Simulation summary

At the HSE06 level, Y₄Te₃S₄ [C2/m] shows a computed E_g of 2.16 eV.
At the r2SCAN+D3(BJ) level, InGaSSe₂ [Cc] (ε_biax = -1.5% in the (010) plane) shows a strain-induced change in total energy of 2.820 meV atom⁻¹ and an average in-plane stress (tensile positive) of -1.201 GPa.
At the DD-RSH-CAM level, K₂NiF₆ [Fm3̄m] shows a computed E_g of 8.25 eV.
According to vdW-DF2, Ti3S [R-3c] has a N(E) within ~0.2 eV of E_F of 1.283 states/eV per atom.